First-principles data

orthorhombic RhGe (100) (11.3 Å slab) was studied in PBEsol, where its surface energy equals 2.25 J/m².
A sheet of InGa2Te3 was studied in PBE (remark: doubtful: it includes the strain energy of another functional's geometry), where its formation energy equals -0.34 eV per atom.